Task: estimate the vdW-DF-C09 result for the neutral Li_i defect in MgZnO2 (space group Cm) (supercell size: 36 atoms, reference: pure elements) (remark: doubtful: it includes the strain energy of another functional's geometry).
Answer: formation energy E_f 0.44 eV

Task: estimate the r2SCAN result for the neutral V_Ta defect (8-fold site) in Mn5Si3-type Ta5Si3 (32-site supercell, μ_Ta at the Ta-rich limit).
Answer: formation energy E_f 1.92 eV

Task: estimate the PET-MAD-S 1.6 (machine-learned potential) result for the neutral V_N defect (next to 6 Sc) in ScAlN2 (space group R-3m) (supercell size: 32 atoms, reference: pure elements).
Answer: formation energy E_f 5.05 eV

Q: What does r²SCAN+rVV10 give for the neutral V_Te defect (site 3 of 5) in Hg4ZnTe5 (space group Cm) (supercell size: 30 atoms, reference: pure elements) (remark: doubtful: it includes the strain energy of another functional's geometry)?
A: The formation energy E_f is 1.35 eV.

Q: What does revPBE give for the neutral V_S defect (3-fold site) in HfGeZr2S8 (space group P-42m) (supercell size: 24 atoms, reference: pure elements) (remark: doubtful: it includes the strain energy of another functional's geometry)?
A: The formation energy E_f is 1.35 eV.

Task: estimate the PBE result for the neutral V_Pd defect (next to 3 Au, 2 In, 3 Pd and 3 Sn) in Pd3AuInSn (space group P3m1) (supercell size: 36 atoms, reference: pure elements).
Answer: formation energy E_f 0.61 eV

Q: What does PBE give for the neutral V_Pt defect in tetragonal PtS (32-atom supercell at -1% equibiaxial strain parallel to (001), Pt-rich growth conditions)?
A: The formation energy E_f is 1.31 eV.

Q: What does LDA give for the neutral V_Bi defect (site 2 of 2) in GeBi2Se4 (space group R3m) (supercell size: 28 atoms, reference: pure elements) (remark: doubtful: it includes the strain energy of another functional's geometry)?
A: The formation energy E_f is 1.81 eV.